First-principles data

At the a collision-limit estimate on ωB97M(2)//PBE0-D3(BJ) level, the gas-phase reaction Bi(NEtMe)3 → Bi(NEtMe)2 + NEtMe (remark: not checked against measurements) shows a log₁₀ of the upper-bound high-pressure-limit rate coefficient in s⁻¹ at 200 °C of -1.1, a log₁₀ of the upper-bound high-pressure-limit rate coefficient in s⁻¹ at 300 °C of 2.7 and a log₁₀ of the upper-bound high-pressure-limit rate coefficient in s⁻¹ at 400 °C of 5.3.
According to a collision-limit estimate on ωB97M-V//PBE0-D3(BJ), the gas-phase reaction WHF5 → WF5 + H (remark: not checked against measurements) has a log₁₀ of the upper-bound high-pressure-limit rate coefficient in s⁻¹ at 200 °C of -4.1, a log₁₀ of the upper-bound high-pressure-limit rate coefficient in s⁻¹ at 300 °C of -0.4 and a log₁₀ of the upper-bound high-pressure-limit rate coefficient in s⁻¹ at 400 °C of 2.3.